formula  symmetry  system  method  remark  surface energy [J m⁻²]
trigonal TiMn₂O₆(10-10) slab  P-31m  8.3 Å film  r2SCAN  not the ground state  1.99